DFT results

compound  space group  case  method  result
V<sub>4</sub>Ru<sub>3</sub>Co(110) surface  P4/mmm, #123  10.5 Å thick film  GGA-PBEsol  calculated band-gap energy 0.00 eV
CaIn<sub>2</sub>PbBr<sub>6</sub>  R3, #146  neutral Br-on-In antisite defect (BrIn) (site 2 of 2), supercell size: 30 atoms, reference: pure elements  GGA-PBEsol  formation energy E<sub>f</sub> 1.35 eV